G0W0@ωB97X-D3(BJ)//ωB97X-D3(BJ) predicts that gaseous InMe(SH) (name: methyl(sulfanyl)indium) (remark: not checked against measurements) has a binding energy of occupied level 7 counted down from the HOMO, degenerate levels counted once of 13.7 eV, a binding energy of occupied level 8 counted down from the HOMO, degenerate levels counted once of 13.9 eV, a binding energy of occupied level 9 counted down from the HOMO, degenerate levels counted once of 14.2 eV, a binding energy of occupied level 10 counted down from the HOMO, degenerate levels counted once of 14.2 eV, a binding energy of occupied level 11 counted down from the HOMO, degenerate levels counted once of 21.6 eV and a binding energy of occupied level 12 counted down from the HOMO, degenerate levels counted once of 21.8 eV.

r2SCAN predicts that an ordered alloy with Sc substituting for 1 of 8 Ga atoms in gallium mononitride (P6<sub>3</sub>mc) (B4 parent lattice, cell formula Ga<sub>7</sub>ScN<sub>8</sub>, cell symmetry P3m1, total charge 0, tensile axis [0001], uniaxial stress conditions) has an E<sub>strain</sub> at tensile strain ε = 1% of 1.0 meV atom⁻¹, an E<sub>strain</sub> at tensile strain ε = 2.5% of 6.6 meV atom⁻¹, an E<sub>strain</sub> at tensile strain ε = 5% of 26.3 meV atom⁻¹, an E<sub>strain</sub> at tensile strain ε = 7.5% of 58.1 meV atom⁻¹, an E<sub>strain</sub> at tensile strain ε = 10% of 100.6 meV atom⁻¹ and an E<sub>strain</sub> at tensile strain ε = 12.5% of 150.8 meV atom⁻¹.

HSE06 predicts that the Ag<sub>i</sub> defect in MgZn<sub>7</sub>Se<sub>8</sub> (F-43m) (alloy with ordered site occupancies) has a closest silver–zinc distance, charge state +1 of 2.65 Å.

ωB97X-D3(BJ) predicts that gaseous PdF(acac)⁻ (doublet, anion of: (acetylacetonato)fluoropalladium) has a Hirshfeld charge on Pd of 0.37 e, a Hirshfeld charge on F of -0.63 e, a Hirshfeld charge on the acac ligand of -0.74 e, a Hirshfeld spin population ρ<sub>spin</sub>(Pd) of 0.87, a Hirshfeld spin population ρ<sub>spin</sub>(F) of 0.04 and a Hirshfeld spin population on the acetylacetonato ligand of 0.09.